Calculated properties

| Compound | Symmetry | Functional | Remark | Result |
|---|---|---|---|---|
| orthorhombic Nb4MoSi | Cmmm | vdW-DF3-opt1 | - | density of states within about 0.4 eV of the Fermi level 0.816 states/eV per atom; energy of mixing from Nb5Si and Mo5Si in the Cmmm structure -6.479 meV/atom |
| tetragonal Ba2SrLa3Ca6 | I4mm | optB88-vdW | doubtful: it relaxed to a cell whose proportions differ from the given one's by over 8% | density of states within about 0.4 eV of the Fermi level 1.417 states/eV per atom |
| trigonal B2Al4N5As | P3m1 | r2SCAN | - | density of states within about 0.4 eV of the Fermi level 0.072 states/eV per atom |
| monoclinic ordered Sn0.25Ge0.75 | Cm | r2SCAN | - | density of states within about 0.4 eV of the Fermi level 0.036 states/eV per atom; highest zone-centre vibration of the computed cell 277.1 cm⁻¹ |